SnInSb (No. 160), substitutional Tl on the In site (site 1 of 2), 1/8 substitution; DFT-r2SCAN; lattice constant a: 4.304 Å; lattice constant c: 33.91 Å; mean distance from the doped site to its 6 nearest neighbours: 3.271 Å; change in volume per atom: 1.305 %
HfTe5, neutral vacancy on the Te sublattice (site 2 of 5) in a sheet, periodic cell with 30 atoms; HISS; calculated widest gap near the Fermi level: 0.683 eV; calculated gap between filled and empty levels: 0.683 eV
Ti2Ta2CoAl7 (Imm2), neutral H interstitial, 24-atom cell; PBEsol+DMFT; largest lasting moment of a d shell in the paramagnet: 0.417 μB; largest instantaneous moment of a d shell: 1.631 μB
ordered HfSe1.75Te0.25 (No. 156); rev-vdW-DF2 (remark: doubtful: the average over energy may be far from the value at the Fermi level itself, and can even change the other way); density of states within about 0.4 eV of the Fermi level: 0.187 states/eV per atom
Hf6N5 (No. 12), (110) surface plane, film thickness 4.6 Å; PET-MAD-S 1.6 (machine-learned potential); surface energy: 2.55 J/m²
Sr4GeS5 (No. 79), neutral antisite S on the Ge sublattice, periodic cell with 40 atoms; DFT-HSE06; mean outward shift of the defect site's first shell of neighbours: -0.047 Å; largest shift of a host atom: 0.411 Å
CoSe (No. 166), 2D sheet, 4-layer slab; DFT (LDA); work function: 4.64 eV
ordered AgAl0.25Ga0.75Te2 (No. 1); DFT-r2SCAN; energy of formation: -0.31 eV per atom
PtSnGe (No. 216), substitutional As on the Ge site, 1/8 substitution; DFT-r2SCAN; lattice constant a: 6.276 Å; mean distance from the doped site to its 4 nearest neighbours: 2.760 Å; change in volume per atom: 0.541 %
NbCa5N4F2 (No. 38), neutral Ca interstitial, periodic cell with 36 atoms; SCAN+rVV10; density of states within about 0.4 eV of the Fermi level: 0.116 states/eV per atom
Ba2NbN3 (C2/c); DFT-HSE06; volume: 20.1 Å³ per atom
PbZrHf2S4Te4, 2D sheet; DFT-r2SCAN; work function: 5.83 eV
WNb3C4 (No. 166), (11-20) surface plane, film thickness 6.3 Å; DFT-r2SCAN; surface energy: 2.94 J/m²
Al3Ag7 (No. 2), (100) surface plane, film thickness 7.8 Å; EAM (force field); surface energy: 1.08 J/m²
HRhS2 (Pmn21), sheet, 1 layer; rVV10 (remark: doubtful); hole mass (harmonic mean over directions): 1.755 m_e
Mo8W3Nb (No. 65), (010) surface plane, film thickness 14.1 Å; DFT-HSE06; work function: 4.06 eV